compound  space group  method  shear modulus [GPa]  tensile modulus [GPa]
tetragonal HfZr16Si7  I422, no. 97  DFT-r2SCAN  72  181
rhombohedral Hf5CN4  R-3m, no. 166  DFT-r2SCAN  177  437
ZrFe15Pt40  P1  DFT-r2SCAN  67  182
ThPtAl3  I4mm  DFT-r2SCAN  63  161